Simulation summary

Task: estimate the r2SCAN+rVV10 result for cubic CoSi(110)/cubic SrO(100).
Answer: minimum interfacial distance 1.72 angstrom and interfacial dipole shift 3.16 eV

Q: What does r2SCAN+rVV10 with HSE06 band edges give for orthorhombic LaRh(010) deposited on cubic PtP2(100) (remark: this method failed a lab check: a barrier's change between two metals on one substrate)?
A: The Schottky barrier to the conduction band is 1.14 eV and the Schottky barrier to the valence band is 0.62 eV.

Task: estimate the r2SCAN+rVV10 result for orthorhombic CaAg(111)/cubic CdSe(110).
Answer: minimum interfacial distance 2.71 angstrom and interfacial dipole shift -1.29 eV

Q: What does r2SCAN with hybrid band edges give for amorphous GeO2 in contact with monolayer WS2 (remark: a learned potential made the glass; this method failed its lab check)?
A: The electron injection barrier is 0.341 eV and the hole injection barrier is 4.214 eV.

Q: What does r2SCAN+rVV10 give for Pm-3m TbZn(111) on R-3m Bi4Se3(0001)?
A: The interfacial work of separation is 2.86 J/m^2, the minimum interfacial distance is 2.48 angstrom and the contact potential difference Φ(TbZn) − Φ(Bi4Se3) is -2.48 eV.

Q: What does r2SCAN+rVV10 with HSE06 band edges give for cubic PtAl(100) deposited on orthorhombic Mg2SiO4(010) (remark: this method failed a lab check: a barrier's change between two metals on one substrate)?
A: The Schottky barrier to the conduction band is 2.65 eV and the Schottky barrier to the valence band is 4.13 eV.

Q: What does r2SCAN+rVV10 with HSE06 band edges give for Rh(111) on ZnO(10−10) (wurtzite structure)?
A: The Schottky barrier to the conduction band is 0.46 eV.

Q: What does r2SCAN+rVV10 give for the Ga(010)/A-type sesquioxide-structured La2O3(0001) interface?
A: The interface distance d_int is 1.79 angstrom.

Q: What does r2SCAN+rVV10 with HSE06 band edges give for R-3m PdCoO2(0001) on I41/amd ScPO4(110) (remark: this method failed a lab check: a barrier's change between two metals on one substrate)?
A: The Schottky barrier to the conduction band is 2.83 eV and the Schottky barrier to the valence band is 3.88 eV.

Task: estimate the r²SCAN result for HfAl3 on AlGaN2(0001).
Answer: specific interface energy γi 0.61 J/m^2

Q: What does r2SCAN+rVV10 give for I4/mmm Pt2Si(101) on P4/nmm InBi(001)?
A: The interfacial work of separation is 1.34 J/m^2, the minimum interfacial distance is 2.73 angstrom and the contact potential difference Φ(Pt2Si) − Φ(InBi) is 0.58 eV.

Task: estimate the r²SCAN result for an Ag3Y gate electrode on amorphous SiO2 (remark: a learned potential made the glass).
Answer: Φm,eff 3.585 eV, workfunction of the detached gate metal 3.315 eV and unrelaxed work of separation 1.227 J/m^2